Calculated properties

Calculations on an ordered monolayer of the phosphonic acid C12H11O3P (R-PO(OH)2 → RPO3H* + ½ H2, R = biphenyl-4-yl) on pristine (111) facet of Ag (3.47 molecules/nm², 1 per cell) with optB88-vdW on rev-vdW-DF2 geometries (remark: not checked against measurements; noisy by about 0.05 eV) yield a work function of the uncoated surface of 4.82 eV.

With BEEF-vdW on rev-vdW-DF2 geometries, we obtain for an ordered monolayer of the carboxylic acid C12H24O2 (R-COOH → RCOO* + ½ H2, R = undecyl) on bare Ir(111) (4.49 molecules per nm², 2 per cell) (remark: not checked against measurements) a work function of the uncoated surface of 5.72 eV.

With r2SCAN+rVV10 on rev-vdW-DF2 geometries, we obtain for an ordered monolayer of the thiol C11H24OS (R-SH → RS* + ½ H2, R = 11-hydroxyundecyl) on pristine (111) facet of Al (4.84 molecules/nm², 1 per cell) (remark: not checked against measurements) a work function of the uncoated surface of 4.21 eV.

With optB88-vdW on rev-vdW-DF2 geometries, we obtain for an ordered monolayer of the phosphonic acid C6H7O3P (R-PO(OH)2 → RPO3H* + ½ H2, R = phenyl) on uncoated ZrN(100) substrate (4.77 molecules/nm², 2 per cell) (remark: not checked against measurements; noisy by about 0.05 eV) a work function of the uncoated surface of 2.72 eV.